Interstitial N in galena (PbS) (Fm-3m) was studied in r2SCAN+rVV10, where its shortest N–S bond length, q = -1 equals 1.70 Å.